Calculated properties

[r2SCAN+rVV10//rev-vdW-DF2] *CHCHCHCHCH + *O → *CHCHCCHCH + *OH on Mo(110) (remark: the same calculation in rev-vdW-DF2 missed its lab check): ΔE‡ from the separately adsorbed reactants = 1.42 eV
[RPBE//rev-vdW-DF2] *CH3C(CH)CC(CH)CH3 + *O → *CH3C(C)CC(CH)CH3 + *OH on Ru(10-11) (remark: close to its periodic image, so may depend on the cell's size): ΔE‡ from the separately adsorbed reactants = 1.40 eV
[r2SCAN+rVV10//rev-vdW-DF2] reaction Ir(EtCp)(cod)* + O* → Ir(cyclo[C(CHCH3)CHCHCHCH])(cod)* + OH* on Ir(111) precovered with 5.0 O per nm², 1.61 nm² cell, cod: 1,5-cyclooctadiene (remark: the same calculation in rev-vdW-DF2 missed its lab check on clean surfaces' barriers): ΔE‡ from the separately adsorbed reactants = 1.21 eV
[r2SCAN+rVV10//rev-vdW-DF2] NbBr5(a) + H(a) → NbBr4(a) + HBr(a) on NbSi2(10-12) (Si-terminated) (remark: the same calculation in rev-vdW-DF2 missed its lab check; a lower path, on which other bonds change too, may exist; probably too high; only an estimate, as no saddle converged; further bonds break past the saddle): ΔE‡ from the separately adsorbed reactants = 1.63 eV